First-principles data

* antiparallel bilayer of CdI2-type ZnBr2 on GaSe in AbbA BaC stacking, sites labeled bottom to top, uppercase for anions and lowercase for cations, strained to the same lattice parameter: HSE06 on r2SCAN+rVV10 geometries (remark: not checked against measurements) calculated band gap 2.9 eV
* rocksalt AlN co-doped with 2.08% Ti on the cation sublattice and 2.08% C on the anion sublattice, zero stress, one Al47TiCN47 special quasirandom structure (SQS): HSE06 on r2SCAN+rVV10 geometries (remark: this method missed its lab check) calculated band gap (counting any defect levels) 3.6 eV
* rock salt Al0.67Sc0.33N with Zn on 8.33% of the cation sites and Hf on 8.33% of the cation sites, stress-free, one quasi-random Al24Sc16Hf4Zn4N48 cell: DFT-r2SCAN (remark: the same calculation in HSE06 missed its lab check) calculated band gap (counting any defect levels) 0.8 eV
* polar Pca2₁ phase of HfO2 with 12.5 cat.% Gd and compensating vacancies on 3.12% of O sites, polar-phase (111) in-plane lattice, ε_∥ = -2%, this phase in its lowest-energy epitaxial orientation, single quasirandom Hf28Gd4O62 supercell: HSE06 on r2SCAN+rVV10 geometries (remark: not checked against measurements; 4f levels left out) calculated band gap (counting any defect levels) 5.4 eV
* polar orthorhombic (Pca21) ZrO2 with La on 12.5% of the cation sites and compensating vacancies on 3.12% of the O sites, clamped to the polar phase's (001) plane at 0% biaxial strain, in its own lowest orientation, one quasi-random Zr28La4O62 cell: r2SCAN+rVV10 (remark: not checked against measurements; the best-oriented polar phase is strongly distorted) calculated band gap (counting any defect levels) 4.0 eV
* a bilayer of GaSe-type GaInS2 (S-Ga-In-S from the bottom) on PtSe2 in AbC AccA stacking, sites lettered from the bottom, anions in capitals, strained to a common lattice: DFT (LDA) (remark: not checked against measurements) calculated band gap 1.2 eV